Computed values

r2SCAN gives Ti substituting for Al at the Σ3 (112)[1-10] symmetric tilt grain boundary in CsCl-type NiAl (substituting for Al 1.3 Å from the boundary plane, one solute atom per 0.80 nm²) (remark: not checked against measurements) a solute segregation energy, referenced to a substitutional site in bulk NiAl (negative values favour segregation) of -0.01 eV.

PBEsol predicts that S on the Al site at the coincidence interface between NiAl(110) and Ta-terminated TaN(0001) in the WC structure (area per solute 1.51 nm², supercell with 13:20 surface cells, rotation angle 16.1°, in-plane strains in TaN of 1.5% and -0.6%) (remark: not checked against measurements; an idealized interface, with no sites tried inside the TaN) has a solute segregation energy to the energetically preferred site from a substitutional site in bulk NiAl (negative if bound) of -1.88 eV.

r2SCAN gives Ti substituting for Ni at the coincidence interface of NiAl(110) with O-terminated α-quartz SiO2(0001) (substituting for Ni 0.8 Å from the interface plane, one solute atom per 1.74 nm², matched at 15:8 surface cells, rotated by 30°, SiO2 strained by 2.9% and 0.8%) (remark: not checked against measurements; an idealized interface, with no sites tried inside the SiO2; the partner has distorted) a solute segregation energy, referenced to a substitutional site in bulk NiAl (negative values favour segregation) of -2.77 eV.

RPBE predicts that P substituting for Ni at the coincidence interface of NiAl(110) with bcc Ta(110) (solute coverage 1 atom per 0.70 nm², 2:3 coincidence cell, 0° rotation, Ta strained 0.1% and 0.1%) (remark: not checked against measurements; an idealized interface, with no sites tried inside the Ta; the solute relaxes over 1 Å off that site) has a solute segregation energy to the energetically preferred site from a substitutional site in bulk NiAl (negative if bound) of -2.09 eV.

r2SCAN predicts that P substituting for Ni at the coincidence interface of NiAl(110) with Si-terminated 3C-SiC(111) (one solute atom per 1.16 nm², matched at 10:14 surface cells, rotated by 10.9°, SiC strained by 1.4% and -0.6%) (remark: not checked against measurements; an idealized interface, with no sites tried inside the SiC) has a solute segregation energy to the energetically preferred site from a substitutional site in bulk NiAl (negative if bound) of -1.48 eV.

r2SCAN predicts that Ni substituting for Al at the coincidence interface of NiAl(110) with Ru(0001) (substituting on the most compressed Al site, one antisite atom per 0.93 nm², matched at 8:15 surface cells, rotated by 30°, Ru strained by -0.2% and -2.2%) (remark: not checked against measurements; an idealized interface, with no sites tried inside the Ru) has a solute segregation energy, referenced to a substitutional site in bulk NiAl (negative values favour segregation) of -0.05 eV.